DFT results

Task: estimate the MACE-MPA-0 (machine-learned potential) result for tetragonal MnAgAu2S4 (I-42m).
Answer: highest Gamma-point phonon wavenumber of the calculated cell 306.6 cm⁻¹